Computed values

| formula | space group | system | theory | remark | result |
|---|---|---|---|---|---|
| rutile SnO2 | P42/mnm | Au on Sn's site, charge +1, atom: Sn with 6 O at 2.05 to 2.09 Å, 3.2 Å from the defect | PBEsol ΔSCF on r²SCAN geometries | such values missed their lab check, which had only other elements | Sn 3d BE shift vs. pristine crystal 0.31 eV |
| monoclinic HfO<sub>2</sub> | - | Sn–O complex (Sn<sub>Hf</sub>–O<sub>i</sub>), charge +2, atom: Sn with 7 O at 2.04 to 2.44 Å, part of the defect | HSE06 ΔSCF on r²SCAN geometries | such values missed their lab check, which had only other elements | Sn 3d XPS chemical shift vs. Sn on the Hf site (q = 0) 0.70 eV |
| tetragonal SnO | - | vacancy–vacancy complex (V<sub>O</sub>–V<sub>Sn</sub>), charge 0, atom: Sn with 4 O at 2.09 to 2.32 Å, 3.8 Å from the defect | PBEsol ΔSCF on r²SCAN geometries | such values missed their lab check, which had only other elements | Sn 3d BE shift vs. pristine crystal -0.21 eV |
| diamond-cubic Ge | Fd-3m | Sn–F complex (Sn<sub>Ge</sub>–F<sub>i</sub>), at the measured lattice, charge -1, atom: Sn with 1 F at 2.33 Å and 4 Ge at 2.58 to 2.62 Å, part of the defect | PBEsol ΔSCF on r²SCAN geometries | such values missed their lab check, which had only other elements; one k-point can split like atoms by about 0.3 eV | Sn 3d XPS chemical shift vs. Sn on the Ge site (q = 0) -0.31 eV |
| diamond cubic Si | Fd-3m | N–Sn complex (N<sub>Si</sub>–Sn<sub>Si</sub>), charge +1, atom: Sn with 1 N at 2.41 Å and 3 Si at 2.57 Å, part of the defect | HSE06 ΔSCF on r²SCAN geometries | such values missed their lab check, which had only other elements; one k-point can split like atoms by about 0.3 eV | Sn 3d XPS chemical shift vs. Sn on the Si site (q = 0) 1.21 eV |
| cubic In<sub>2</sub>O<sub>3</sub> | - | Sn–F complex (Sn<sub>In</sub>–F<sub>i</sub>), charge 0, on the In site with 6 O at 2.18 Å, atom: Sn with 6 O at 2.01 to 2.11 Å, part of the defect | PBEsol ΔSCF on r²SCAN geometries | such values missed their lab check, which had only other elements | Sn 3d XPS chemical shift vs. Sn on the In site (q = +1) -0.42 eV |
| wurtzite ZnO | P6<sub>3</sub>mc | Li–Sn complex (Li<sub>Zn</sub>–Sn<sub>Zn</sub>), charge +1, atom: Sn with 5 O at 1.97 to 2.15 Å, part of the defect | r²SCAN ΔSCF | such values missed their lab check, which had only other elements | Sn 3d XPS chemical shift vs. Sn on the Zn site (q = +2) -0.99 eV; initial-state term of ΔE<sub>B</sub>(Sn 3d) (reference: Sn on the Zn site, defect charge +2) -1.08 eV; final-state contribution to the Sn 3d core-level shift relative to Sn on the Zn site in charge state +2 0.09 eV |
| alpha-quartz SiO2 | P3221 | Sn on Si's site next to interstitial O, charge 0, atom: Sn with 5 O at 1.92 to 2.39 Å, part of the defect | r²SCAN ΔSCF | such values missed their lab check, which had only other elements | Sn 3d XPS chemical shift vs. Sn on the Si site (q = 0) 0.05 eV; initial-state term of ΔE<sub>B</sub>(Sn 3d) (reference: Sn on the Si site, defect charge 0) 0.10 eV; final-state contribution to the Sn 3d core-level shift relative to Sn on the Si site in charge state 0 -0.05 eV |
| monoclinic ZrO<sub>2</sub> | P2<sub>1</sub>/c | Sn atom occupying a Zr lattice site (Sn<sub>Zr</sub>), charge -2, atom: Sn with 7 O at 2.14 to 2.60 Å, part of the defect | HSE06 ΔSCF on r²SCAN geometries | such values missed their lab check, which had only other elements | Sn 3d XPS chemical shift vs. Sn on the Zr site (q = 0) -2.34 eV |
| rock-salt MgO | - | Sn atom occupying a Mg lattice site (Sn<sub>Mg</sub>), charge 0, atom: Sn with 6 O at 2.30 to 2.31 Å, part of the defect | r²SCAN ΔSCF | such values missed their lab check, which had only other elements | Sn 3d XPS chemical shift vs. Sn on the Mg site (q = +2) -2.76 eV; initial-state term of ΔE<sub>B</sub>(Sn 3d) (reference: Sn on the Mg site, defect charge +2) -2.38 eV; final-state contribution to the Sn 3d core-level shift relative to Sn on the Mg site in charge state +2 -0.38 eV |
| zinc-blende SiGe | F-43m | Sn on Ge's site next to interstitial F, an ordered alloy, charge -1, atom: Sn with 4 Si at 2.55 to 2.63 Å, part of the defect | HSE06 ΔSCF on r²SCAN geometries | such values missed their lab check, which had only other elements; the reference defect: metastable, as the same atoms form a lower defect; one k-point can split like atoms by about 0.3 eV | Sn 3d XPS chemical shift vs. Sn on the Ge site (q = 0) -0.59 eV |
| hafnon (HfSiO<sub>4</sub>) | - | Sn atom occupying a Hf lattice site (Sn<sub>Hf</sub>), charge -2, atom: Sn with 8 O at 2.31 to 2.51 Å, part of the defect | r²SCAN ΔSCF | such values missed their lab check, which had only other elements | Sn 3d XPS chemical shift vs. Sn on the Hf site (q = 0) -3.42 eV; initial-state term of ΔE<sub>B</sub>(Sn 3d) (reference: Sn on the Hf site, defect charge 0) -3.36 eV; final-state contribution to the Sn 3d core-level shift relative to Sn on the Hf site in charge state 0 -0.06 eV |
| InGaZnO4 | P2/m | Al on Ga's site next to Sn on In's site, Ga and Zn ordered in rows, charge +1, on the In site with 6 O at 2.17 to 2.23 Å, atom: Sn with 6 O at 2.08 to 2.14 Å, part of the defect | PBEsol ΔSCF on r²SCAN geometries | such values missed their lab check, which had only other elements | Sn 3d XPS chemical shift vs. Sn on the Ga site (q = +1) -0.29 eV |
| amorphous Al2O3 on SnO(001) | - | Sn atom (bonded to 4 O at 2.07 to 2.15 Å and 1 Al at 2.66 Å; 2.0 Å into the SnO from the interface) in a stack | PBEsol ΔSCF on HSE06+D3(BJ) geometries | atoms' shifts narrowly missed their lab check; one small model of the interface | ΔBE(Sn 3d) vs. the SnO interior mean 0.58 eV; initial-state Sn 3d binding-energy shift with respect to the average line position in the SnO interior 0.45 eV; Sn 3d final-state shift vs. the mean BE inside the SnO layer 0.13 eV |
| β-Ga2O3 | C2/m | Sn on Ga's site next to a vacancy of O, charge +1, on the O site with 3 Ga at 1.84 to 1.94 Å and the Ga site with 4 O at 1.84 to 1.87 Å, atom: Sn with 3 O at 2.05 to 2.08 Å, part of the defect | HSE06 ΔSCF on r²SCAN geometries | such values missed their lab check, which had only other elements | Sn 3d XPS chemical shift vs. Sn on the Ga site (q = +1) -0.69 eV |
| beta-Si<sub>3</sub>N<sub>4</sub> | P6<sub>3</sub>/m | Sn atom occupying a Si lattice site (Sn<sub>Si</sub>), charge -2, atom: Sn with 4 N at 2.12 to 2.58 Å, part of the defect | HSE06 ΔSCF on r²SCAN geometries | such values missed their lab check, which had only other elements | Sn 3d XPS chemical shift vs. Sn on the Si site (q = 0) -2.47 eV |